triclinic C9H8N4O2S (space group P-1, No. 2) | r²SCAN+rVV10 shifted to the HSE06 gap | index of refraction at 589 nm along a principal axis tilted 45° from a: 1.74 | refractive index (589 nm, 14° from c): 1.93 | refractive index at 589 nm in a direction 42° from the b axis: 2.11
monoclinic Cu2HgSiTe2S2 (space group C2, No. 5) | r²SCAN shifted to the HSE06 gap | refractive index at 589 nm for light polarized nearly perpendicular to the ab plane: 3.42 | index of refraction for b-polarized light (589 nm): 3.47 | index of refraction at 589 nm along a principal axis tilted 8° from a: 3.51
orthorhombic FeH2Cl2 (space group Cccm, No. 66) | r²SCAN+U+rVV10 shifted to the HSE06 gap | refractive index along the a axis at 589 nm: 1.73 | index of refraction for b-polarized light (589 nm): 1.71 | nc(589 nm): 1.69
triclinic C14H15NO2S (space group P-1, No. 2) | r²SCAN+rVV10 shifted to the HSE06 gap | refractive index (589 nm, 48° from c): 1.62 | index of refraction at 589 nm along a principal axis tilted 25° from a: 1.82 | refractive index at 589 nm in a direction 34° from the b axis: 1.91
rhombohedral Sr3NiRhO6 (space group R-3c, No. 167) | r²SCAN+U shifted to the HSE06 gap | n(E ⊥ c) at 589 nm: 1.56 | nc(589 nm): 0.26
triclinic C12H6O4·2H2O (space group P-1, No. 2) | r²SCAN+rVV10 shifted to the HSE06 gap | index of refraction at 589 nm along a principal axis tilted 23° from a: 1.52 | refractive index at 589 nm in a direction 34° from the b axis: 1.77 | refractive index (589 nm, 50° from c): 2.61
triclinic RaSi7P10 (space group P1, No. 1) | r²SCAN shifted to the HSE06 gap | refractive index n for 589 nm light polarised nearly normal to the b–c plane: 3.49 | refractive index at 589 nm for light polarized nearly perpendicular to the ab plane: 3.54 | refractive index at 589 nm in a direction 5° from the b axis: 3.61
CmAtBr2 (space group C2/m) | r²SCAN+rVV10 shifted to the HSE06 gap | refractive index (589 nm, 32° from c): 1.95 | index of refraction at 589 nm along a principal axis tilted 46° from a: 2.05 | index of refraction for b-polarized light (589 nm): 2.06